{"compound": "Cl on O's site in amorphous In-Ga-Zn oxide (In:Ga:Zn = 2:3:1)", "system": "at an O site originally bonded to Ga at 1.85 Å, Ga at 2.02 Å, In at 2.09 Å", "method": "DD-PBE0", "remark": "a learned potential made the glass; not checked against measurements; one site in one model", "energy change on filling the oxygen vacancy from ½Cl₂ (charge 0 before and +1 after, Fermi level at the conduction band edge, negative if favourable) [eV]": -1.17, "energy change on filling the oxygen vacancy from ½Cl₂ (charge +2 before and +1 after, Fermi level at the conduction band edge, negative if favourable) [eV]": -1.68}
{"compound": "a-InGaZnO₄ (cooling rate 3 K/ps)", "system": "Ga atom (bonded to 4 O; 3.82 Å from the defect) at an O vacancy (charge +2; the missing O was bonded to 1 In, 1 Ga and 1 Zn; nearest metals Zn at 2.3 Å, Zn at 2.8 Å, Ga at 3.0 Å, Ga at 3.0 Å and In at 3.2 Å)", "method": "HSE06 on r²SCAN geometries", "remark": "such values missed their lab check; a learned potential made the glass", "⁷¹Ga QCC (C_Q) [MHz]": -17.0}